First-principles data

With r2SCAN+rVV10, we obtain for CsRb2AsCl6 in P21/c a cell volume per atom of 32.7 Å^3/atom. With DFT (r2SCAN), we obtain for Sc3NiIr2 in Cmmm a cell volume per atom of 16.3 Å^3/atom. Calculations on the strontium silver antimonide Sr2AgSb in Fm-3m, #225 with r2SCAN+rVV10 yield a cell volume per atom of 30.6 Å^3/atom. With r2SCAN+rVV10, we obtain for the rubidium yttrium tin sulfide Rb2Y2SnS6 in C2/m, #12 a cell volume per atom of 28.2 Å^3/atom. With DFT (r2SCAN), we obtain for NiCu5 in Amm2 a cell volume per atom of 11.2 Å^3/atom. With r2SCAN+U+rVV10, we obtain for the rubidium titanium tin chloride RbTiSn2Cl8 in P-1, #2 a cell volume per atom of 27.7 Å^3/atom. Calculations on Au4GaBi intermetallic in C2/m, #12 with DFT (r2SCAN) yield a cell volume per atom of 21.3 Å^3/atom. Calculations on the palladium zinc boride Pd3ZnB in Cc, #9 with DFT (r2SCAN) yield a cell volume per atom of 13.5 Å^3/atom. Calculations on La9Mg2In in P4/mmm with DFT (r2SCAN) yield a cell volume per atom of 33.7 Å^3/atom. Calculations on Ca3Ni4Al7 intermetallic in C2/m, #12 with DFT (r2SCAN) yield a cell volume per atom of 17.1 Å^3/atom. Calculations on V2W2Cr intermetallic in C2/m, #12 with DFT (r2SCAN) yield a cell volume per atom of 13.9 Å^3/atom. With DFT (r2SCAN), we obtain for the potassium manganese titanium sulfide KMnTiS3 in P-1, #2 a cell volume per atom of 21.6 Å^3/atom. Calculations on C2H6N6O2 in Cc, #9 with r2SCAN+rVV10 yield a cell volume per atom of 8.6 Å^3/atom. With r2SCAN+rVV10, we obtain for BiSb2 in P-3m1 a cell volume per atom of 32.4 Å^3/atom. Calculations on the titanium tantalum copper silicide TiTaCu2Si4 in P4mm, #99 with DFT (r2SCAN) yield a cell volume per atom of 13.7 Å^3/atom. Calculations on NiNTe in P2_1/c, #14 with r2SCAN+rVV10 yield a cell volume per atom of 21.9 Å^3/atom.